Computed values

NbScB3 (#63) was studied in r²SCAN, where its net moment equals 0.00 μB per atom.
WNb4N3H2 (#187) was studied in r²SCAN, where its volume equals 10.3 Å³ per atom.
Within r²SCAN, Ni4Mn2Ba3As6 (#139) is found to have a net moment of 0.00 μB per atom.
Within GGA-PBE, Ta2N3 (#62) is found to have a density of 10.64 g/cm³, an energy above competing phases of 279 meV/atom, a cohesive energy of 7.21 eV/atom and a states at Fermi level of 0.16 per eV per atom.
SO3I2Cl (#2) was studied in HSE06+D3, where its theoretical band gap equals 0.94 eV.
InCo4Y (#216) was studied in r²SCAN, where its energy of formation equals -0.10 eV per atom.
BaAl2S4 (barium aluminum sulfide) (#66) was studied in DD-r2SCANH with spin-orbit coupling, where its excess of the least direct gap over the band gap by DD-r2SCANH equals 0.00 eV.
TlBa2GdTe4 (Fmm2) was studied in r2SCAN+rVV10, where its largest atomic moment equals 7.05 μB, its magnetisation equals 0.00 T and its lead of parallel spins over the best other order equals -5 meV per magnetic atom.